PBEsol gives interstitial Ni in InAlO2 [R-3m] (remark: may include the filling of a band) a binding energy of one added Ni atom of -2.16 eV.
r2SCAN gives the point defect Ni$_{\mathrm{i}}$ in alpha-nickel(II) sulfide [P6$_3$/mmc, hexagonal] a binding energy of one added Ni atom of -1.83 eV, a volume that one added Ni atom takes up of 13.0 Å³ and a change of the cell's net moment with one Ni atom added of 0.00 μB.
r2SCAN gives interstitial Ni in TiNb3Sn2C2 [P3m1] a binding energy of one added Ni atom of -1.95 eV, a volume that one added Ni atom takes up of 14.8 Å³ and a change of the cell's net moment with one Ni atom added of 0.00 μB.
r2SCAN gives interstitial Ni in HfTi5C4 [C2/m] a binding energy of one added Ni atom of -1.35 eV, a volume that one added Ni atom takes up of 9.0 Å³ and a change of the cell's net moment with one Ni atom added of 0.00 μB.
r2SCAN gives the point defect Ni$_{\mathrm{i}}$ in hafnium titanium nitride (Hf$_2$TiN) [Immm, orthorhombic] a binding energy of one added Ni atom of -1.59 eV, a volume that one added Ni atom takes up of 13.0 Å³ and a change of the cell's net moment with one Ni atom added of 0.00 μB.
r2SCAN predicts that the point defect Ni$_{\mathrm{i}}$ in zirconium nitride (Zr$_6$N) [P$\bar{3}$1m, trigonal] has a binding energy of one added Ni atom of -0.59 eV, a volume that one added Ni atom takes up of 14.0 Å³ and a change of the cell's net moment with one Ni atom added of 0.00 μB.
r2SCAN predicts that the point defect Ni$_{\mathrm{i}}$ in hexagonal niobium disilicide has a binding energy of one added Ni atom of -0.77 eV, a volume that one added Ni atom takes up of 14.8 Å³ and a change of the cell's net moment with one Ni atom added of 0.00 μB.
r2SCAN gives interstitial Ni in MnFe14Si [Cmmm] (remark: with the framework broken) a binding energy of one added Ni atom of -2.88 eV.
r2SCAN gives the point defect Ni$_{\mathrm{i}}$ in vanadium gallium carbide (V$_4$GaC$_3$) [P6$_3$/mmc, hexagonal] a binding energy of one added Ni atom of -1.42 eV, a volume that one added Ni atom takes up of 9.3 Å³ and a change of the cell's net moment with one Ni atom added of 0.00 μB.
r2SCAN+rVV10 predicts that the point defect Ni$_{\mathrm{i}}$ in In$_4$As$_3$P [P$\bar{4}$3m, cubic] (remark: may include the filling of a band) has a binding energy of one added Ni atom of -1.47 eV.